According to HSE06, C substituting for Si at the TiN(001)/Si(001) interface (incorporated dose: 1.35x10^14 at/cm2) (remark: an idealized interface; the same calculation in r2SCAN failed its lab check) has a segregation energy (from the interior of Si) of -0.87 eV. According to HSE06, PdSi(001)/Si(111) interface with Sb substituted for Si (incorporated dose: 1.3x10^14 at/cm2) (remark: the reference site may not be converged; an idealized interface; the same calculation in r2SCAN failed its lab check) has a segregation energy (from the interior of Si) of -1.05 eV, a segregation energy (from the interior of PdSi) of -0.77 eV and a partition energy (inside PdSi less inside Si) of -0.28 eV. At the r²SCAN level, NiGe(010)/Ge(001) interface with Bi substituted for Ge (incorporated dose: 1.55x10^14 at/cm2) (remark: the reference site may not be converged; an idealized interface; this method failed its lab check) shows a segregation energy (from the interior of Ge) of -1.03 eV, a segregation energy (from the interior of NiGe) of -0.94 eV and a partition energy (inside NiGe less inside Ge) of -0.09 eV. At the HSE06 level, interfacial Ga occupying the Si site in the C54-TiSi2(111)/Si(001) contact (incorporated dose: 1.12x10^14 at/cm2) (remark: the reference site may not be converged; an idealized interface; the same calculation in r2SCAN failed its lab check) shows a segregation energy (from the interior of Si) of -1.18 eV, a segregation energy (from the interior of C54-TiSi2) of -0.80 eV and a partition energy (inside C54-TiSi2 less inside Si) of -0.38 eV. According to HSE06, In in place of Si at the interface of Ag(111) on Si(111) (1.95×10¹⁴ per cm²) (remark: another sort of site lies lower; a lone dopant may differ; an idealized interface; the same calculation in r2SCAN failed its lab check) has a segregation energy (from the interior of Si) of -0.69 eV and a shift of the electron barrier (doped less clean) of -0.04 eV. According to HSE06, interfacial In occupying the Si site in the C54-TiSi2(311)/Si(111) contact (incorporated dose: 1.3x10^14 at/cm2) (remark: the contact is strongly strained; the reference site may not be converged; an idealized interface; the same calculation in r2SCAN failed its lab check) has a segregation energy (from the interior of Si) of -1.48 eV, a segregation energy (from the interior of C54-TiSi2) of -1.19 eV and a partition energy (inside C54-TiSi2 less inside Si) of -0.29 eV. According to HSE06, interfacial Ru_Ni in NiGe(001)/Ge(001) (incorporated dose: 1.03x10^14 at/cm2) (remark: the contact is strongly strained; an idealized interface; the same calculation in r2SCAN failed its lab check) has a segregation energy (from the interior of NiGe) of -0.36 eV. According to r²SCAN, substitutional B on the Ga site at the InAs/GaSb(001) interface (incorporated dose: 1.33x10^14 at/cm2) has a segregation energy (from the interior of GaSb) of 0.00 eV and a shift of the band offsets (InAs less GaSb) of 0.00 eV. At the HSE06 level, C segregated at the SiO2/Si(110) interface on the Si site, abrupt interface model (incorporated dose: 1.59x10^14 at/cm2) (remark: an idealized interface; this method failed its lab check) shows a segregation energy (from the interior of Si) of -0.31 eV and a potential step from the dopant (rise of SiO2's bands against Si's) of 0.04 eV. At the HSE06 level, P substituting for Si at the TiN(111)/4H-SiC(0001) interface (incorporated dose: 3.05x10^14 at/cm2) (remark: the reference site may not be converged; a lone dopant may differ; an idealized interface; the same calculation in r2SCAN failed its lab check on Si and Ge) shows a segregation energy (from the interior of 4H-SiC) of -1.13 eV. At the HSE06 level, Er3Si5(0001)/Si(111) interface with Ga substituted for Si (incorporated dose: 1.3x10^14 at/cm2) (remark: a nearly equal site gives another shift; the reference site may not be converged; an idealized interface; the same calculation in r2SCAN failed its lab check) shows a segregation energy (from the interior of Si) of -1.02 eV, a segregation energy (from the interior of Er3Si5) of 0.11 eV and a partition energy (inside Er3Si5 less inside Si) of -1.12 eV. At the HSE06 level, Pt_Zr at the ZrB2(0001)/GaN(0001) interface (incorporated dose: 2.85x10^14 at/cm2) (remark: a lone dopant may differ; an idealized interface; the same calculation in r2SCAN failed its lab check on Si and Ge) shows a segregation energy (from the interior of ZrB2) of -2.86 eV. According to r²SCAN, Y in place of Mo at the interface of MoSi2(110) on Si(001) (0.56×10¹⁴ per cm²) (remark: another sort of site lies lower; an idealized interface; this method failed its lab check) has a segregation energy (from the interior of MoSi2) of -2.60 eV and a shift of the electron barrier (doped less clean) of -0.11 eV. At the r²SCAN level, PtSi(110)/Si(111) interface with Al substituted for Si (incorporated dose: 0.65x10^14 at/cm2) (remark: an idealized interface; this method failed its lab check) shows a segregation energy (from the interior of Si) of -1.92 eV, a segregation energy (from the interior of PtSi) of 0.04 eV and a shift of the electron barrier (doped less clean) of 0.03 eV. According to r²SCAN, As substituting for Si at the TiC(111)/4H-SiC(0001) interface (incorporated dose: 3.05x10^14 at/cm2) (remark: the reference site may not be converged; a lone dopant may differ; an idealized interface; this method failed its lab check on Si and Ge) has a segregation energy (from the interior of 4H-SiC) of -2.11 eV. At the r²SCAN level, MoSi2(110)/Si(001) interface with Pd substituted for Mo (incorporated dose: 1.12x10^14 at/cm2) (remark: another sort of site lies lower; a nearly equal site gives another shift; an idealized interface; this method failed its lab check) shows a segregation energy (from the interior of MoSi2) of -1.40 eV and a shift of the electron barrier (doped less clean) of 0.04 eV.